DFT results

Task: estimate the GGA-PBE result for a sheet of H3OBr.
Answer: ionization potential 7.49 eV

Task: estimate the PBE0@PBE result for a sheet of PbZnTe2.
Answer: ionization potential 6.14 eV

Q: What does DFT-LDA give for a sheet of PbSnO2 (+1.5% uniaxial strain along the shortest lattice vector, other dimensions fixed) (remark: doubtful)?
A: The ionization potential is 5.68 eV.

Q: What does GGA-PBE give for a sheet of GeSnS2Se2?
A: The ionization potential is 5.88 eV.

Task: estimate the HSE06@PBE result for a sheet of In2GaSe3.
Answer: ionization potential 6.26 eV

Q: What does GGA-PBE give for a sheet of ordered PbS0.5Se0.5 (biaxial in-plane strain ε = +1%) (remark: doubtful)?
A: The ionization potential is 4.53 eV.

Q: What does HSEsol give for a sheet of GeSSe (remark: doubtful: the step to a band edge, which was taken from another method's bands, may not hold here)?
A: The ionization potential is 6.35 eV.

Task: estimate the PBE+D3(BJ) result for a sheet of BiInSb2Te6 (remark: doubtful).
Answer: ionization potential 4.90 eV